First-principles data

[DFT (r2SCAN)] orthorhombic Zr8Cr8PbAg7S32 in Fmm2, orthorhombic: E_form = -1.17 eV per atom
[DFT (r2SCAN)] monoclinic In2ZnAg2S5 in Cm, monoclinic, (3 1 2) surface: specific surface energy = 0.46 J/m2
[DFT (r2SCAN)] monoclinic Sn4TiZr3O12 in Pm, monoclinic: density ρ = 5.78 g/cm3, decomposition energy ΔEd (compound minus competing phases) = 141 meV per atom, cohesive energy per atom = 6.05 eV per atom
[r²SCAN+rVV10] monoclinic ErSb24As7S48 in Cm, monoclinic: E_form = -0.34 eV per atom
[DFT (r2SCAN)] double perovskite WMgCa2O6: separation between the self-trapped electron level and the bottom of the conduction band = 1.49 eV, self-trapping energy of the electron polaron = 0.53 eV, small electron polaron binding energy on a metal or metalloid site = 0.53 eV
[DFT (r2SCAN)] Ti2Nb3Mo4 in P-3m1, (01-11) surface: specific surface energy = 2.74 J/m2
[r²SCAN+rVV10] hexagonal MoW7Se16 in P-6m2, hexagonal: mean atomic volume = 20.7 A^3/atom
[DFT (r2SCAN)] tetragonal WSi in P4/nmm, tetragonal: bulk modulus B = 257 GPa